Calculated properties

According to HSE06 hybrid DFT, Zr on Hf's site next to interstitial O in monoclinic HfO2 (P21/c) (charge +1, spin 1/2, about C1 symmetry, nucleus: Hf with 8 O at 2.04 to 2.78 Å, 2.78 Å from the atom with the most spin) (remark: this charge is never the stable one; the isotropic part lacks core polarization) has a ¹⁷⁷Hf principal hyperfine coupling constant (smallest in magnitude) of 2.38 MHz, a principal component of A(¹⁷⁷Hf) with the second-largest magnitude of 3.29 MHz and a ¹⁷⁷Hf A-tensor eigenvalue of largest magnitude of 8.15 MHz.
According to HSE06 hybrid DFT, N$_{O}$-C$_{O}$ in HfZrO$_{4}$ (Pc) (polar orthorhombic phase, Hf and Zr in alternate (001) planes, charge 0, spin 1/2, on the O site with 2 Hf and 2 Zr at a mean 2.19 Å and the O site with 2 Hf and 2 Zr at a mean 2.19 Å, about C1 symmetry, nucleus: Hf with 6 O at 2.02 to 2.26 Å and 1 N at 2.56 Å, 3.6 Å from the atom with the most spin) (remark: the isotropic part lacks core polarization) has a ¹⁷⁷Hf principal hyperfine coupling constant (smallest in magnitude) of 26.2 MHz, a principal component of A(¹⁷⁷Hf) with the second-largest magnitude of 26.6 MHz and a ¹⁷⁷Hf A-tensor eigenvalue of largest magnitude of 34.6 MHz.
According to HSE06 hybrid DFT, Hf on Al's site next to Si on Al's site in α-Al2O3 (R-3c) (charge +1, spin 1/2, about C3 symmetry, nucleus: Hf with 6 O at 2.04 to 2.07 Å, part of the defect, 2.7 Å from the atom with the most spin) (remark: this charge is never the stable one; the isotropic part lacks core polarization) has a ¹⁷⁷Hf principal hyperfine coupling constant (smallest in magnitude) of -3.87 MHz, a principal component of A(¹⁷⁷Hf) with the second-largest magnitude of -3.87 MHz and a ¹⁷⁷Hf A-tensor eigenvalue of largest magnitude of 8.64 MHz.